The Ge$_{Y}$-N$_{O}$ associate in bixbyite Y$_{2}$O$_{3}$ (charge -1, spin 1/2, on the Y site with 6 O at a mean 2.28 Å, about C1 symmetry, nucleus: O with 1 Ge at 1.95 Å and 3 Y at 2.31 to 2.48 Å, 1.95 Å from the atom with the most spin) was studied in r2SCAN on HSE06 geometries (remark: this charge is never the stable one), where its eQV_zz/h at the ¹⁷O nucleus equals -4.92 MHz and its site spin magnetisation (Voronoi-cell integration) equals 0.101 electrons.

B_Si close to the Si$_{4}$O$_{5}$N$_{2}$–Si(001) interface (1.1 Å from interface 1 on the Si side) was studied in HISS (remark: one site in one model; shallow levels aren't counted), where its equilibrium charge state at E$_{F}$ = E$_{VBM}$ of Si equals 1 e and its stable charge state with the Fermi level at the conduction band minimum of Si equals -1 e.

Within r2SCAN+rVV10, the short-circuited Pt/o-Hf$_{0.5}$Zr$_{0.5}$O$_{2}$/Pt heterostructure (polar Pca2_1 phase, all layers (111)-oriented) (6 cation planes thick, ordered alloy, fcc Pt strained to fit the film, abrupt single-domain model, polarization counted from cubic fluorite, with 1 O added for each outermost cation at its top interface) (remark: not checked against measurements; an electrode reconstructed; such voltages were far off in lab checks, mostly with the wrong sign) is found to have a V$_{built}$-in (top-electrode minus bottom-electrode electron barrier, zero electric displacement) of 0.69 V.

Within optB86b-vdW on r2SCAN geometries, Cu$_{Ta}$ in TaN in #189 (most favorable crystallographically distinct site, rich conditions limited only by the pure elements or spontaneous vacancies, no other intermetallics or compounds included) (remark: not checked against measurements; may not be converged with the cell's size) is found to have a solution energy of Cu under Ta-rich conditions, relative to bulk Cu of 3.37 eV and a solution energy of Cu under N-rich conditions, relative to bulk Cu of 0.69 eV.

The La$_{Zr}$-N$_{O}$ associate in monoclinic ZrO$_{2}$ (charge +1, spin 1/2, on the O site with 3 Zr at a mean 2.09 Å, about C1 symmetry, nucleus: O with 1 N at 1.38 Å and 3 Zr at 2.29 to 2.33 Å, 1.38 Å from the atom with the most spin) was studied in r2SCAN on HSE06 geometries, where its eQV_zz/h at the ¹⁷O nucleus equals -11.6 MHz and its site spin magnetisation (Voronoi-cell integration) equals 0.130 electrons.

a near-interface interstitial H atom in the pseudomorphic In$_{0.5}$Ga$_{0.5}$As-on-InP(001) stack (3.1 Å into the In0.5Ga0.5As from interface 1, bonded to 1 As at charge +1, bonded to 1 Ga at charge -1, Fermi level at the VBM of In0.5Ga0.5As, against H2 molecules) was studied in HISS (remark: one site in one model; not checked against measurements), where its E^f (q = +1) equals 0.44 eV and its E^f (q = 0) equals 1.73 eV.

the formation of Mo(SiCl$_{2}$I)I$_{3}$ from MoI$_{4}$ and SiCl$_{2}$ via gas-phase insertion was studied in r2SCAN-D4//ωB97X-D3(BJ) (remark: the same calculation in ωB97M-V missed its lab check on transition metals' reaction enthalpies; the bond is only partly broken in the product), where its reaction enthalpy ΔH$_{r}$ (298 K) equals -120.7 kJ/mol.

Within r2SCAN+rVV10, the reaction H2Se(g) → SeH* + H* (dissociative adsorption; SeH goes to the Ga atom and H to the Sb atom) at two bonded surface atoms (bare Ga and bare Sb) on clean GaSb (110) (slab model with a 1.58 nm² lateral cell) is found to have a zero-point vibrational energy (ZPVE) correction to the barrier height, measured from the adsorbed state of -0.08 eV, a zero-point energy correction to the transition-state energy relative to the separated reactants of -0.03 eV, a ΔE$_{ZPE}$ of adsorption, prior to reaction of 0.05 eV and a ZPE correction to the reaction energy, separated reactants → product of 0.03 eV.

Within DLPNO-CCSD(T)/CBS//B3LYP-D4 plus ωB97M-V/SMD solvation, the oxidation of the Si-H linkage of cluster SiH(NH$_{2}$)$_{2}$-H (H-rich nitride/polysilazane model) by H$_{2}$O$_{2}$ in H2O (1 M etchant, +3 explicit H2O, multi-step oxidation) (remark: this method missed its lab check; in ωB97M-V/SMD it lies below a neighboring minimum, so is no barrier from that side) is found to have a ΔG‡ of TS2 (2 H transfers) measured from the separated reactants at 25 °C of 57.3 kJ/mol.

Within rev-vdW-DF2, SiClCH₃(a) → CH₃(a) + SiCl(a) at the Si-terminated Mo₅Si₃(110) surface (remark: this method missed its lab check) is found to have a barrier height from the adsorbed reactant to the transition state of 1.56 eV.

The reaction AlCl3(g) → AlCl2* + Cl* (dissociative adsorption; AlCl2 goes to the N rest atom and Cl to the Al adatom) at an adatom and the nearest rest atom (bare Al and bare N) on otherwise bare AlN(000$\bar{1}$) with a 2x2 array of Al adatoms (simulation box cross-sectional area: 1.00 nm2) was studied in r2SCAN+rVV10, where its final length of the Al-N bond formed in the reaction equals 1.89 angstrom and its final length of the Cl-Al bond formed in the reaction equals 2.10 angstrom.

Within r2SCAN+rVV10, the reaction Si-O + HF → Si-F + H-O of one molecule with one Si-O bond in Y$_{2}$Si$_{2}$O$_{7}$ in non-crystalline form (one scissile bond (1.57 Å, chosen for a low TS), attacked Si center bound to 4 O, leaving-group O to 1 Si and 2 Y at 125° and 140° to the scissile bond) (remark: barely checked against measurements; a learned potential made the glass; other bonds change too; probably about 0.2 eV too low, to judge by coupled cluster on molecules; the search is unsure in glasses with a metal; the highest of 2 saddles; includes the molecule's move from another atom, where it may react more easily; the attacked bond doesn't fully break) is found to have a barrier height from the molecule's lowest-energy configuration adjacent to the bond of 0.23 eV.

Within r2SCAN on HSE06 geometries, the P$_{Si}$-S$_{O}$ associate in low quartz (SiO$_{2}$) (charge 0, spin 1/2, about C1 symmetry, nucleus: O with 1 P at 1.59 Å and 1 Si at 1.64 Å, 1.59 Å from the atom with the most spin) (remark: this charge is never the stable one; in a test radical the isotropic part was over 25% off the all-electron value) is found to have an a$_{iso}$(¹⁷O) of -12.3 MHz and a uniaxial hyperfine constant b of the oxygen-17 nucleus (A∥ = a + 2b) of -2.78 MHz.

Within r2SCAN on r2SCAN+rVV10 geometries, a surface O atom (bonded to H and Zn, and to Zr of the adsorbate; donating an H bond to O; level with the adsorbate-free surface's top heavy atom) beside the adsorbed product of the step O-H* + Zr(NMe2)4 → O-Zr(NMe2)3* + HNMe2 on hydroxylated wurtzite ZnO(10$\bar{1}$0), with 3.0 terminal OH, 3.0 bridging OH and 3.0 H$_{2}$O per nm² of surface (θ = 0.75 nm⁻²) (remark: the product may have lower forms) is found to have a ground-state QTAIM charge of O of -1.34 e and a final-state Bader charge of O, including the core-hole charge of -0.85 e.

Within ωB97M-V/SMD//B3LYP-D4 with no outer waters and a literature proton hydration energy, the ionization of [Al(C$_{2}$H$_{4}$NO$_{2}$)(H$_{2}$O)$_{4}$]²⁺ in water to H⁺ and the conjugate base [Al(C$_{2}$H$_{4}$NO$_{2}$)(OH)(H$_{2}$O)$_{3}$]⁺ (ligand, in any protonation state: glycinate) (remark: this method missed its lab check; the method's mean absolute error on like measurements is 4.1 log units) is found to have an acidity constant pK_a at 25 °C of -1.6 and a ΔG°_rxn(25 °C) of -8.9 kJ/mol.

the elementary step CH$_{3}$CH(CH$_{3}$)OH* → CH$_{3}$CH(CH$_{2}$)OH* + H* over Mo(110) in the presence of 1.7 adsorbed PhEt molecules per nm² (1.75 nm² cell, PhEt: ethylbenzene) was studied in RPBE//rev-vdW-DF2 (remark: the search may have missed a lower arrangement of the layer; the clean surface's cell may differ in width), where its coverage-induced shift of the transition-state energy from its clean-surface value, both relative to the gas phase equals 0.30 eV.

Within HSE06, a vacancy of Pt beside an adatom of H in free-standing monolayer 1T-PtSe2 (remark: the same atoms are lower as another defect; such sites, shapes and spins missed their lab check) is found to have a μ$_{spin}$, net, at charge +2 of 1 Bohr magnetons, a distance from H to the nearest Se atom, charge state q = +2 of 1.48 angstrom, a height of the H atom above the outermost atomic plane (q = +2) of 1.29 angstrom, a Bader (QTAIM) charge of the H atom, q = +2 of -0.04 e, a μ$_{spin}$, net, at charge +1 of 0.0 Bohr magnetons and a distance from H to the nearest Se atom, charge state q = +1 of 1.48 angstrom.

the F-43m SiGe host with cadmium incorporated at 1.56% of the germanium lattice positions (3.7×10²⁰ cm⁻³) (ordered alloy supercell, periodic charge-neutral doping, pristine r2SCAN lattice constants, SOC not included) was studied in TASK on r2SCAN geometries (remark: not checked against measurements; its carriers are neither clearly free nor bound; the valence band edge is ill-defined), where its calculated average energy above E$_{v}$ of the dopant-induced gap band in the minority-spin channel equals 0.14 eV, its calculated E$_{min}$ − E$_{V}$ for the minority-spin impurity band in the band gap equals 0.05 eV, its calculated energy from the top of the valence band to the top of the minority-spin impurity band within the bandgap equals 0.31 eV, its minority-spin in-gap impurity band filling equals 21 %, its Cd character of the minority-spin in-gap impurity band equals 13 % and its total projected weight on Cd's neighbors of the in-gap impurity states in the minority spin channel equals 21 %.

A surface In atom (bonded to 3 P, and to C of the adsorbate; level with the adsorbate-free surface's top heavy atom) beside the adsorbed product of the step ZnEt2 → ZnEt* + Et* on InP(110) (clean surface) (θ = 0.68 nm⁻²) was studied in PBEsol ΔSCF on r2SCAN+rVV10 geometries (remark: its lab check passed, but had no case like this; its calibration, in a metal, may not carry over; the product may have lower forms), where its In 3d5/2 BE (vs. E$_{vac}$ of the adsorbate-free surface, one-point calibration to experiment) equals 448.83 eV.

Hf(NMe2)4 adsorbed on bare 4H-SiC(11-20) (not dissociated, surface concentration 0.93E14 cm-2) was studied in r2SCAN+rVV10 (remark: partly dissociated, with a bond stretched by over 18%), where its min. d(Hf–C), adsorbate Hf to surface C equals 2.18 angstrom, its min. d(N–Si), adsorbate N to surface Si equals 1.85 angstrom, its largest adsorption-induced change in Hf-N bond length equals 0.397 angstrom, its largest adsorption-induced change in C-N bond length equals 0.049 angstrom and its largest adsorption-induced change in C-H bond length equals -0.014 angstrom.

Zr on La's site next to a vacancy of O in hexagonal La2O3 in P-3m1 (charge +1, on the O site with 6 La at 2.73 Å, atom: O with 1 Zr at 2.23 Å, 4 La at 2.68 to 2.80 Å and 2 O at 2.78 to 2.80 Å, 2.2 Å from the defect) was studied in r2SCAN, where its O Bader charge q (ground state) equals -1.43 e and its O Bader charge variation ΔQ with respect to the perfect lattice equals 0.01 e.

Within rev-vdW-DF2, Ir(CO)$_{2}$* on Si-terminated IrSi(011) (b < a < c) at a preadsorbed Si coverage of 15.3 nm⁻² (slab area 1.57 × 10⁻¹⁴ cm² per cell) (remark: the surface itself rearranges; the layer rearranges into a lower form than its reference; an adsorbed state may be short-lived; the layer is metastable) is found to have a minimum bond length from adsorbed-species iridium to surface silicon of 2.41 angstrom, a maximum Ir–C bond distance in the adsorbate of 1.93 angstrom and a r(C–O) within the adsorbate of 1.15 angstrom.

Within LDA, single-layer SnS-type Sn$_{2}$STe with upper Sn/S and lower Sn/Te atoms (energy-minimized from a polar starting model) (remark: not checked against measurements) is found to have a unit-cell length along the armchair direction of 4.441 angstrom, a zigzag lattice parameter a$_{zz}$ of 4.212 angstrom, a geometric thickness (between the outermost planes of atomic centers) of 2.86 angstrom, a ferroelectric displacement of the metal atoms in the armchair direction of 0.302 angstrom, a 2D in-plane polarisation of 254 pC/m and an electric potential of the vacuum above relative to the vacuum below of 0.020 V.

rutile GeO$_{2}$ (P42/mnm) with a 3.12% Cl fraction on the O sublattice (2.2×10²¹ cm⁻³) (periodic neutral impurities, r2SCAN lattice of the undoped host, spin-orbit coupling neglected) was studied in TASK on r2SCAN geometries (remark: the same calculation in HSE06 missed its lab check), where its optical effective mass for E ∥ c (pure host, rigid bands, equal electron count) equals 0.505 m₀ and its basal-plane (⊥ c) electron conductivity mass of the pristine host under equivalent rigid-band n-type doping equals 0.595 m₀.